Within DFT-r2SCAN, CuZnPdO₄ (Imma) is found to have a calculated band gap of 0.33 eV.